Computed values

Sr$_2$Zr$_7$O$_{16}$ (space group R-3) | r2SCAN | volume: 12.8 Å³ per atom